Computed values

A neutral C interstitial defect in B1 NSc (54-site supercell) was studied in optB88-vdW, where its total magnetic moment per cell equals 0.001 μ_B and its maximum atom-resolved spin moment equals 0.000 μ_B.
A neutral Zn-site vacancy (site 4 of 4) in MgO5Zn4 (space group Cm) (30-site supercell) was studied in PBE, where its total magnetic moment per cell equals 1.999 μ_B and its maximum atom-resolved spin moment equals 0.251 μ_B.
Neutral Te on the Mn site in Bi2MnTe4 (space group R-3m) (28-site supercell) was studied in LDA (remark: doubtful: the moment doesn't fit the electron count, so bands are partly filled on this k-mesh), where its total magnetic moment per cell equals 14.63 μ_B and its maximum atom-resolved spin moment equals 4.494 μ_B.
Within r2SCAN, Sr incorporated on the K sublattice in CrKS2 (space group R-3m) (14.3% Sr doping) is found to have a total magnetic moment per cell of 22 μ_B and a maximum atom-resolved spin moment of 3.223 μ_B.
O incorporated on the F sublattice in CrF2 (space group P21/c) (12.5% O doping, -1.2% biaxial strain in the (100) plane) was studied in PBEsol, where its total magnetic moment per cell equals 15 μ_B and its maximum atom-resolved spin moment equals 3.002 μ_B.
O incorporated on the N sublattice (site 3 of 3) in Al5GaN6 (space group P31m) (16.7% O doping) was studied in PBEsol (remark: doubtful), where its total magnetic moment per cell equals 0.351 μ_B and its maximum atom-resolved spin moment equals 0.016 μ_B.
Within PBEsol, neutral Al on the As site (site 1 of 4) in AlAsGaSb (space group Pm) (32-site supercell) (remark: doubtful: the moment doesn't fit the electron count, so bands are partly filled on this k-mesh) is found to have a total magnetic moment per cell of 1.461 μ_B and a maximum atom-resolved spin moment of 0.103 μ_B.
Within TASK, V substituting for Cd in MgCdTe2 (space group R3m) (under +0.75% of biaxial strain in the (0001) plane ({111} on the underlying cubic axes), 14.3% V) is found to have a total magnetic moment per cell of 3 μ_B and a maximum atom-resolved spin moment of 2.612 μ_B.
Within PBEsol, Li incorporated on the Mg sublattice (site 1 of 2) in MgO3Zn2 (space group P3m1) (sublattice concentration 1/6) (remark: doubtful) is found to have a total magnetic moment per cell of 0.024 μ_B and a maximum atom-resolved spin moment of 0.002 μ_B.
A neutral Ga-site vacancy (site 2 of 3) in As2Ga3InSb2 (space group P3m1) (+1.6% biaxial strain in the (0001) plane, 32-atom supercell) was studied in PBE (remark: doubtful), where its total magnetic moment per cell equals 0.933 μ_B.
Within LDA, neutral S on the Mo site in MoS3SeW (space group P3m1) (24-site supercell) is found to have a total magnetic moment per cell of 0.001 μ_B and a maximum atom-resolved spin moment of 0.000 μ_B.
Within SCAN, a neutral Sb vacancy in a sheet of BiSbTe3 (20-atom cell) (remark: doubtful: the moment doesn't fit the electron count, so bands are partly filled on this k-mesh) is found to have a total magnetic moment per cell of 0.778 μ_B and a maximum atom-resolved spin moment of 0.081 μ_B.